Formula & Case & Theory & Remark & Result \\
\hline
4H-SiC (P63mc) doped with oxygen to 3.0×10²¹ cm⁻³ (6.25% of the silicon sites) & periodic array of neutral dopants, site beside 4 C (quasi-cubic), at the undoped r2SCAN lattice, site symmetry m, no spin-orbit coupling & r2SCAN & not checked against measurements; the structure may be peculiar to so small a cell; another form is close in energy, and other methods may prefer it; the valence band edge is ill-defined & shift on doping of the lowest level into which the valence band edge splits -0.399 eV; spectral weight of the lowest level into which the valence band edge splits 13 %; shift on doping of the second-lowest level into which the valence band edge splits -0.327 eV; spectral weight of the second-lowest level into which the valence band edge splits 9 %; shift on doping of the third-lowest level into which the valence band edge splits -0.001 eV; spectral weight of the third-lowest level into which the valence band edge splits 30 % \\
4H-SiC (P63mc) with Te on 6.25% of the Si sites (3.0×10²¹ cm⁻³) & periodic array of neutral dopants, site beside 4 C (quasi-cubic), at the undoped r2SCAN lattice, site symmetry m, no spin-orbit coupling & HSE06 on r2SCAN geometries & not checked against measurements; its carriers are neither clearly free nor bound & shift on doping of the lowest level into which the valence band edge splits -0.209 eV; spectral weight of the lowest level into which the valence band edge splits 13 %; shift on doping of the second-lowest level into which the valence band edge splits -0.121 eV; spectral weight of the second-lowest level into which the valence band edge splits 78 % \\
α-Ga$_{2}$O$_{3}$ (R-3c) with Zr at 6.25% of the Ga positions and a dopant density of 2.6 × 10²¹ /cm³ & periodic array of neutral dopants, at the undoped r2SCAN lattice, no spin-orbit coupling & TASK on r2SCAN geometries & not checked against measurements; dopant states pin the Fermi level, so the carrier count is an estimate & shift on doping of the lowest level into which the valence band edge splits -0.276 eV; spectral weight of the lowest level into which the valence band edge splits 8 %; shift on doping of the second-lowest level into which the valence band edge splits -0.120 eV; spectral weight of the second-lowest level into which the valence band edge splits 84 % \\
heavily Bi-doped diamond (Fd-3m, doping concentration 1.4 × 10²¹ cm⁻³, 0.781% of C lattice sites) & periodic array of neutral dopants, at the undoped r2SCAN lattice, no spin-orbit coupling & TASK on r2SCAN geometries & not checked against measurements; its carriers are neither clearly free nor bound & shift on doping of the lowest level into which the valence band edge splits -0.924 eV; spectral weight of the lowest level into which the valence band edge splits 15 %; shift on doping of the second-lowest level into which the valence band edge splits 0.188 eV; spectral weight of the second-lowest level into which the valence band edge splits 81 % \\
Sb-doped ZnTe (F-43m, 2.8×10²⁰ cm⁻³, 1.56% of Te sites substituted) & periodic array of neutral dopants, at the undoped r2SCAN+rVV10 lattice, no spin-orbit coupling & r2SCAN & not checked against measurements & shift on doping of the lowest level into which the valence band edge splits -0.242 eV; spectral weight of the lowest level into which the valence band edge splits 19 %; shift on doping of the second-lowest level into which the valence band edge splits 0.111 eV; spectral weight of the second-lowest level into which the valence band edge splits 80 % \\
F_O-doped cubic SrTiO$_{3}$ (Pm-3m) at 1.23% O-site occupancy (6.2×10^20 cm^-3) & periodic array of neutral dopants, at the undoped r2SCAN lattice, no spin-orbit coupling & TASK on r2SCAN geometries & not checked against measurements; forms that distort the whole host were lower & shift on doping of the lowest level into which the valence band edge splits -0.207 eV; spectral weight of the lowest level into which the valence band edge splits 12 %; shift on doping of the second-lowest level into which the valence band edge splits -0.016 eV; spectral weight of the second-lowest level into which the valence band edge splits 87 % \\
GaN (space group P6_3mc) doped with 6.1×10²⁰ cm⁻³ of Sb replacing 1.39% of the N atoms & periodic array of neutral dopants, at the undoped r2SCAN lattice, no spin-orbit coupling & LAK on r2SCAN geometries & not checked against measurements & shift on doping of the lowest level into which the valence band edge splits -0.082 eV; spectral weight of the lowest level into which the valence band edge splits 78 %; shift on doping of the second-lowest level into which the valence band edge splits 0.769 eV; spectral weight of the second-lowest level into which the valence band edge splits 14 % \\
2H-MoTe$_{2}$:Sb (P63/mmc, [Sb] = 5.4×10²⁰ cm⁻³, 2.08% of Te sites) & bulk layered crystal, periodic array of neutral dopants, at the undoped r2SCAN+rVV10 lattice, no spin-orbit coupling & HSE06 on r2SCAN+rVV10 geometries & not checked against measurements & shift on doping of the lowest level into which the valence band edge splits -0.333 eV; spectral weight of the lowest level into which the valence band edge splits 12 %; shift on doping of the second-lowest level into which the valence band edge splits 0.122 eV; spectral weight of the second-lowest level into which the valence band edge splits 88 % \\